Calculated properties

Compound	Symmetry	Case	Theory	Remark	Energy relative to the unstrained cell [meV/atom]
Pb2TiNbO6	P4/mmm	-4.5% uniaxial strain along [110], other dimensions held	PW91	doubtful	24.92